Calculations on the S_N–V_Al complex in w-AlN (charge -1, spin 1/2, about C1 symmetry, nucleus: Al with 3 N at 1.86 to 1.88 Å and 1 S at 2.23 Å, 5.16 Å from the atom with the most spin) with r2SCAN on HSE06 geometries (remark: rough, as it's sensitive to the k-mesh; the isotropic part lacks core polarization) yield an isotropic component of the aluminum-27 hyperfine interaction of 4.52 MHz and a b(²⁷Al) = (A∥ − A_iso)/2 of 1.66 MHz.